DFT results

At the r2SCAN meta-GGA level, V₃ZrO₈ (space group Cm) shows a ρ_calc of 4.214 g/cm3, a mean nearest-neighbour distance of 1.847 Å, a unit-cell edge length a of 12.50 Å, a lattice parameter b of 3.778 Å, a cell length c of 6.522 Å and a lattice parameter β (conventional cell) of 107.8 deg.
According to GGA-PBEsol, Gd₃Si₂ (space group P4/mbm) has a ρ_calc of 7.516 g/cm3, a mean nearest-neighbour distance of 2.793 Å, a unit-cell edge length a of 7.504 Å, a cell length c of 4.143 Å and a mean first-shell distance at the Gd site of 3.035 Å.